Calculated properties

According to DFT (r2SCAN), an excess chlorine atom in a-Ru₇₂B₂₈ (in one cell, at the highest saddle of the easiest endless path, with nearby atoms B 1.82, Ru 2.24, Ru 2.25, Ru 2.30, Ru 2.51, Ru 2.76, Ru 2.79, Ru 2.87 Å away) (remark: a learned potential made the glass; no mode is imaginary here, as the unstable one also moves the host) has a vibration frequency of the softest of the three chlorine modes in a static host of 240 cm⁻¹, a Cl local vibrational mode (LVM) frequency (middle of three, fixed host) of 278 cm⁻¹ and a vibration frequency of the stiffest of the three chlorine modes in a static host of 393 cm⁻¹.